Calculated properties

beta-Si3N4 (#176), silicon-site cadmium, charge -1, spin 1/2, about Cs symmetry, nucleus: Cd with 4 N at 2.04 to 2.14 Å, part of the defect, 2.14 Å from the atom with the most spin; HSE06 hybrid DFT (remark: the isotropic part lacks core polarization); smallest-magnitude principal value of the ¹¹¹Cd hyperfine tensor 58.2 MHz; intermediate-magnitude principal value of the ¹¹¹Cd hyperfine tensor 64.6 MHz; principal component of the ¹¹¹Cd A tensor largest in absolute value 74.8 MHz
an O vacancy with added 2 H near the interface of La-doped HfO2/SiO2 on Si(001), 0.2 Å into the amorphous HfO2 from interface 2, the first interface of SiO2 with HfO2; r2SCAN meta-GGA (remark: one site in one model; not checked against measurements); binding energy of 2 H relative to free atoms (positive = bound), in charge state +1 before and after 4.51 eV; binding energy of 2 H relative to free atoms (positive = bound), in charge state 0 before and after 5.55 eV
HfZrO4 (#7), hafnium-site scandium neighboring hafnium-site tantalum, polar orthorhombic phase, Hf and Zr in alternate (001) planes, charge +1, spin 1/2, about C1 symmetry, nucleus: Sc with 7 O at 2.11 to 2.42 Å, part of the defect, 2.16 Å from the atom with the most spin; r²SCAN on HSE06 geometries (remark: transition-metal guests' couplings missed their lab check); isotropic ⁴⁵Sc hyperfine coupling constant A_iso -16.6 MHz; ⁴⁵Sc dipolar hyperfine coupling constant T (A∥ = a_iso + 2T) -0.29 MHz
bixbyite Y2O3(111) ALD starting surface with 3.1 bridging hydroxyls (OH) per nm², reaction O-Y(C5H5)2* + H2O → O-Y(C5H5)(OH)* + CpH (co-reactant's ligand exchange; following O-H* + YCp3 → O-Y(C5H5)2* + CpH; the grafted Y is bonded to one O and one OH of the surface), 1.94 nm² cell; transition-state theory on HSE06-D3(BJ)//r²SCAN+rVV10 (remark: r2SCAN+rVV10 missed its lab check on barriers; the barrier may be largely the molecule's release from another site; the products lie above the transition state); log10 of the reaction rate per free site in s⁻¹ from the gas at 1 Torr and 300 °C 1.7; log10 of the reaction rate per free site in s⁻¹ from the gas at 1 Torr and 400 °C 1.9; log k (base 10, s⁻¹) referenced to the adsorbed state, T = 100 °C -1.9; log k (base 10, s⁻¹) referenced to the adsorbed state, T = 200 °C 1.2; log k (base 10, s⁻¹) referenced to the adsorbed state, T = 300 °C 3.3; log k (base 10, s⁻¹) referenced to the adsorbed state, T = 400 °C 4.7
monoclinic ZrO2, zirconium-site niobium neighboring an oxygen-site vacancy, charge 0, spin 1/2, on the O site with 4 Zr at a mean 2.21 Å, about C1 symmetry, nucleus: Zr with 7 O at 2.05 to 2.27 Å, 3.57 Å from the atom with the most spin; PBEsol on HSE06 geometries (remark: hardly checked against measurements for such a metal; the isotropic part is numerically unsure by about 3 MHz; the isotropic part lacks core polarization); isotropic hyperfine parameter a for zirconium-91 -4.64 MHz
dissociation of adsorbed CH3CH2OH into adsorbed CH2CH2OH and H on I-precovered Mo(110) (5.3 I atoms per nm²), 1.12 nm² cell; RPBE//rev-vdW-DF2 (remark: the layer rearranges into a higher form than its reference, and a lower one may exist; the barrier may be too high, as the path starts above the reactants' lowest state; the reactant is unbound in this method, so this means little); forward activation barrier from the adsorbed reactant 1.72 eV
GaAs, arsenic-site oxygen neighboring gallium-site silicon, charge +1, spin 1/2, about C1 symmetry, nucleus: As with 4 Ga at 2.44 to 2.45 Å, 2.45 Å from the atom with the most spin; HSE06 hybrid DFT (remark: this charge is never the stable one; the isotropic part lacks core polarization; in a test radical the isotropic part was over 25% off the all-electron value); Fermi contact hyperfine constant of ⁷⁵As 90.8 MHz; b(⁷⁵As) (anisotropic hf term, A∥ = a + 2b) 20.8 MHz
α-cristobalite SiO2(101) with a single-silanol density of 4.9 nm⁻², band of the Si-O stretch of OH bonded to Hf and Si (mixed with the bend of OH bonded to Si; motion of the slab's own bonds; 2 modes per cell) at the reacting site after the step O-HfCl3* + H2 → O-HfHCl2* + HCl (earlier: HfCl4 binds at O-H and loses Cl as HCl), 1.6 nm² cell; rev-vdW-DF2 (remark: the product may have lower forms); average length of the bonds undergoing the stretching vibration 1.688 angstrom
baddeleyite-type HfO2, hafnium-site magnesium neighboring a hydrogen interstitial, net spin 1 μB at charge -2 and 0 μB at charge -3, in a metastable form at charge -2; DD-r²SCAN (remark: one charge is never the lowest (negative U); the pair isn't bound at some charges); E(-2/-3) - E_VBM 3.73 eV; E_CBM - E(-2/-3) 2.85 eV
gaseous fluoromethane (CH3F), F atom (bonded to C), isolated molecule; all-electron r²SCAN ΔSCF on r²SCAN+rVV10 geometries; F 1s binding energy shift relative to F bonded to H in gas-phase HF -1.43 eV
amorphous multicomponent oxide with In, Ga and Zn cations in a mole ratio of 5:1:6, Zn atom (bonded to 4 O; 3.32 Å from the defect) at an O vacancy with one H 2.7 Å away (charge -1; as H on metal; the missing O was bonded to 1 In and 3 Zn; the metals nearest to the vacant site are Zn at 1.6 Å, Zn at 1.8 Å, In at 2.0 Å, Zn at 2.2 Å and Zn at 3.1 Å); LAK on r²SCAN geometries (remark: such values missed their lab check; a learned potential made the glass; it may ionize in a larger cell; metals trap two of the electrons, and in HSE06 such forms are almost never as stable as charge +1); ⁶⁷Zn quadrupole coupling C_Q (eQV_zz/h) 25.6 MHz
zinc-blende InP (F-43m), Mg on In's site next to S on P's site, charge 0, atom: Mg with 3 P at 2.50 Å and 1 S at 2.53 Å, part of the defect; PBEsol ΔSCF on r²SCAN geometries (remark: such values missed their lab check, which had only other elements; one k-point can split like atoms by about 0.3 eV; the frozen core may make Mg's shifts 10 to 20% too large); Mg 2p core-level shift with respect to Mg_In in the -1 charge state 0.64 eV
GaN, gallium-site molybdenum, charge +1, spin 1, about C3v symmetry, nucleus: Ga with 4 N at 1.94 to 1.98 Å, 3.27 Å from the atom with the most spin, mean of 3 alike; r²SCAN on HSE06 geometries (remark: the isotropic part lacks core polarization; in a test radical the isotropic part was over 25% off the all-electron value); Fermi contact term for ⁶⁹Ga 38.9 MHz; ⁶⁹Ga anisotropic hyperfine parameter b (A∥ = a + 2b) 2.24 MHz
aqueous cleavage of the Ga-O bond of Ga(OH)2(H2O)-OIn(OH)2(H2O) (a cluster model of an oxide of In, Ga, Zn or Sn, such as IGZO or ITO) by HF2⁻, 3 further explicit waters, etchant at 1 mol/L, an alternative to the lowest path found, a path on which the metal first binds the new group; ωB97M-V/SMD//B3LYP-D4 (remark: this method missed its lab check; the metal has fewer neighbors than in many solids, so may react far more easily than its film; the metal may hold too few waters; ωB97M-V's barriers on metals are below measured ones; forms with a further bridge, which can be much lower, were left out); ΔG‡ at 25 °C (maximum rise in G from the reactants or any prior minimum) 40.0 kJ mol⁻¹
C migration in bulk Ir; DFT (PBEsol) (remark: the same calculation in r2SCAN missed its lab check); relative stability of substitutional C (energy above the lowest-energy C state there) 0.84 eV; energy of the C interstitial relative to the lowest-energy C configuration there 0.00 eV
HfO2:(Sc,V) in the polar Pca2₁ phase, on 3.12% and 3.12% of cation sites respectively, stress-free, one quasi-random Hf30ScVO64 cell, single domain, axis 1 the long one and 3 along the polarization as counted from fluorite; DFT (PBEsol) (remark: not checked against measurements); elastic constant C11 333 GPa; elastic constant C22 377 GPa; elastic constant C33 376 GPa; elastic constant C23 122 GPa; elastic constant C13 100 GPa; elastic constant C12 125 GPa
free-standing (001) slab of polar orthorhombic (Pca21) ZrO2 with 6 cation layers, polar axis c, 1×2 cell, with 2 × (OH⁻ added on the positive face and H⁺ added on the negative face), doped with 2 Y for Zr and 1 O vacancy per 53 Å² cell, dopants in the outermost cation layer at the polarization's negative face; r²SCAN on r²SCAN+rVV10 geometries (remark: the same calculation in r2SCAN+rVV10 missed its lab check; includes a lasting rearrangement of the host; the doped film is only metastable with the dopants in the middle; includes a rearrangement of a face with the dopants in the middle); Y segregation energy relative to the slab centre (negative if favourable) -0.203 eV per Y
rhombohedral BaTiO3 (#160), titanium-site indium; DD-RSH-CAM (remark: set by a bond between the host's own atoms, which hardly bind the guest; this method missed its lab check); E(+1/-1) - E_VBM 1.25 eV; E_CBM - E(+1/-1) 3.94 eV
clean rutile TiO2(110), ordered monolayer of the phosphonic acid C10H6F17O3P (R-PO(OH)2 → RPO3H* + H*, R = 1H,1H,2H,2H-perfluorodecyl, H* on a surface anion), 3.49 molecules per nm², 2 per cell; rev-vdW-DF2 (remark: this kind of calculation missed its lab check; sensitive to the slab's thickness; such tilts were far too large); average chain tilt angle with respect to the surface normal 12 °
O vacancy plus 2 H close to the interface between Al2O3 and 4H-polytype SiC(0001), 0.8 Å into the amorphous Al2O3 from interface 1, the Si face, (0001), of 4H-SiC against Al2O3; HISS (remark: one site in one model; includes a wider rearrangement of the stack; not checked against measurements); reaction energy of defect passivation against molecular H2, with the Fermi level half the band gap above the 4H-SiC valence band edge (positive if endothermic, negative if exothermic) -0.74 eV
polar orthorhombic (Pca21) HfO2 with N on 3.12% of the anion sites and compensating vacancies on 1.56% of the O sites, (001) film at -2% biaxial strain, Hf32O61N2 cell, uniform polarization reversal through the tetragonal structure; DFT (PBEsol) (remark: the same calculation in r2SCAN+rVV10 missed its lab check; real films switch at far lower fields); Ec (intrinsic, max. path slope, forward) 16.3 MV/cm; theoretical intrinsic coercivity from the steepest slope of the polarization-reversal path, backward 13.2 MV/cm
MgZnO2 (Pmc21) with Si replacing 12.5% of the Mg atoms, i.e. 2.6×10²¹ Si atoms per cm³, ordered alloy, periodic array of neutral dopants, at the undoped r2SCAN lattice, no spin-orbit coupling; HSE06 on r²SCAN geometries (remark: not checked against measurements); free-electron-to-donor ratio n/ND 2; theoretical intrinsic band gap of the host material 3.845 eV
Ru2Al3 (#139), one C atom captured by the Al monovacancy, the lowest of the inequivalent Al sites, C next to 4 Ru and 1 Al; r2SCAN meta-GGA; shortest carbon-ruthenium distance 2.05 angstrom; shortest carbon-aluminum distance 2.10 angstrom; off-center displacement of C from the vacancy at the nearest ideal Al site 0.93 angstrom
reaction SiH3N(CH3)2* → SiH2N(CH3)2* + H* on Si-terminated PtSi(011) (axes b < a < c) precovered with 3.8 PF3 per nm², 1.58 nm² cell; r²SCAN+rVV10//rev-vdW-DF2 (remark: the same calculation in rev-vdW-DF2 missed its lab check on clean surfaces' barriers; counts from the reactant's rearranged layer; any barrier to entering the layer is left out); Ea,app (from the gas-phase reactant) -0.84 eV